First-principles data

unsupported (110) slab of rutile SnO$_{2}$ (space group P42/mnm) containing 6 cation layers, 2×1 cell, bare, doped with 2 N for O and 1 O vacancy per 43 Å² cell, dopants in the outermost cation layer by one-shot HSE06 on r2SCAN+rVV10 orbitals and geometries (remark: not checked against measurements) → solution energy (taking up NH3 and giving off H2O) 1.573 eV per N